First-principles data

| formula | symmetry | system | theory | remark | result |
|---|---|---|---|---|---|
| slab model of the orthorhombic Pca21 ZrO2 (100) surface (free-standing, 6 cation layers) | - | polar c axis, -3% in-plane biaxial strain, unpassivated | HSE06 on r²SCAN+rVV10 geometries | not checked against measurements; the k-mesh can miss a band edge | ionisation energy (mean of both faces) 8.59 eV; electron affinity (mean of both faces) 3.26 eV; computed band gap (counting any surface states) 5.33 eV |
| layered hexagonal (held flat) AlN with Sc on 16.7% of the cation sites | - | clamped to the wurtzite phase's (0001) plane at +1% biaxial strain, one quasi-random Al40Sc8N48 cell | LDA | not checked against measurements | energy relative to the wurtzite film 217.7 meV per formula unit |
| an O vacancy in a stack of monoclinic HfO2(010) between TiN(001) electrodes with 3.7 more O per nm² | - | 7.0 Å from the electrode's outer plane at interface 2, in the monoclinic HfO2, at a site bonded to 4 Hf, 9.4×10¹³ per cm² | LAK | one site in one model; the defect moves or rebonds away from this site; includes another atom's leaving its site; only metastable here; the charge is unsure | charge state at the electrode's Fermi level 2 e |
| gaseous BBrI2 | - | name: bromodiiodoborane | ωB97M-V//ωB97X-D3(BJ) | - | B 2p share of the extra electron's orbital in the relaxed anion 40 %; I 5p share of the extra electron's orbital in the relaxed anion 23 %; B 2s share of the extra electron's orbital in the relaxed anion 15 %; Br 4p share of the extra electron's orbital in the relaxed anion 10 %; share of the extra electron's orbital in the relaxed anion that lies outside the free atoms' occupied shells 13 %; root-mean-square radius of the extra electron's orbital in the relaxed anion 2.1 Å |
| TiSi2 | Fddd | randomly placed interstitial O atoms, 11.9 per 100 lattice sites, atoms at rest, averaged over directions | r²SCAN + Kubo-Greenwood on PBEsol geometries | not checked against measurements; the interstitials may not be on their most stable site; another site could change it twofold or more; not fully relaxed | residual resistivity 218 μΩ cm; residual resistivity per defect concentration 18 μΩ cm per % of sites |
| Si nitride Si-N bond cleavage by HF + H3O⁺ (Si(NH2)(OH)2-NH2 cluster, water as solvent) | - | 3 extra explicit H2O, [preassociated etchant] = 1 M, associative alternative to the lowest-energy path found | ωB97M-V/SMD//B3LYP-D4 | this method missed its lab check; ωB97M-V's Si-N barriers are far below those from measured etch rates | Gibbs energy barrier at 25 °C (largest rise from the reactants or any minimum reached first) 48.2 kJ/mol |
| underdense amorphous InGaZnO4 of density 5.24 g/cm³ | - | Ga atom (bonded to 4 O; 2.65 Å from the defect) at an O vacancy (charge +2; the missing O was bonded to 2 Ga and 1 Zn; nearest metals Zn at 1.7 Å, Ga at 2.6 Å, Ga at 2.8 Å, Ga at 3.6 Å and Ga at 3.7 Å) | r²SCAN | such values missed their lab check; a learned potential made the glass; includes a lasting rearrangement of the glass | quadrupole coupling C_Q of ⁷¹Ga 24.9 MHz; field-gradient asymmetry η 0.32 |
| GaN(0001) with adsorbed H | - | reaction H* + H* → H2(g) (recombinative desorption) at two neighbouring top atoms (Sc-H and Ga-H), θ_H = 0.75 ML, cell area 1.05 nm² | transition-state theory on HSE06-D3(BJ)//r²SCAN+rVV10 | r2SCAN+rVV10 missed its lab check on barriers | log10 of the rate constant of crossing the barrier in s⁻¹ (700 °C) 7.0; log10 of the rate constant of crossing the barrier in s⁻¹ (900 °C) 8.0; log10 of the rate constant of crossing the barrier in s⁻¹ (1100 °C) 8.8 |
| gaseous GeHMe2 | - | name: hydridodimethylgermanium | ωB97M-V//ωB97X-D3(BJ) | - | Ge 4p share of the extra electron's orbital in the relaxed anion 61 %; Ge 4s share of the extra electron's orbital in the relaxed anion 19 %; H 1s share of the extra electron's orbital in the relaxed anion 9 %; C 2p share of the extra electron's orbital in the relaxed anion 8 %; root-mean-square radius of the extra electron's orbital in the relaxed anion 1.9 Å |
| slab model of the orthorhombic Pca21 Hf0.5Zr0.5O2 (110) surface (free-standing, 8 cation layers) | - | polar c axis, layer-by-layer Hf/Zr ordering, 1 adsorbed HF per face per 37 Å² surface unit cell | r²SCAN+rVV10 | not checked against measurements | polar displacement in the film's middle as a share of the bulk's (along the bulk's direction) 91 %; polar displacement of the cations relative to the anions in the film's middle (in-plane magnitude) 0.263 Å; polar displacement of the cations relative to the anions in the film's middle (out-of-plane magnitude) 0.000 Å |
| gaseous IrH2⁺ | - | triplet, cation of: iridium dihydride | ωB97X-D3(BJ) | - | Hirshfeld charge on the Ir atom 0.82 e; Hirshfeld charge on each H atom 0.09 e; Hirshfeld spin population on the Ir atom 1.97; Hirshfeld spin population on each H atom 0.01 |
| gaseous Ir(Me-amd)(C2H4) | - | name: (N,N'-dimethylacetamidinato)(ethylene)iridium | ωB97M-V without VV10//ωB97X-D3(BJ) | not checked against measurements | mean static electronic polarizability 19.7 Å³ |